DFT results

crystal; system; functional; remark; ²H QCC (C_Q) [MHz]; asymmetry ηQ of the quadrupole coupling tensor
amorphous InGaZnO4 of low density (5.24 g/cm³); "H atom (neighbours Zn at 1.62 Å (which has 3 O), Zn at 1.76 Å (4 O); nearest O at 2.54 and 2.58 Å) at an O vacancy holding two H (charge 0; as two H on metals; the missing O was bonded to 2 In and 2 Zn; nearest metals In at 1.9 Å, In at 2.2 Å, Zn at 2.3 Å, Zn at 2.3 Å and Ga at 3.4 Å)"; r2SCAN meta-GGA; "such values missed their lab check, which had only other elements; a learned potential made the glass"; 0.050; 0.61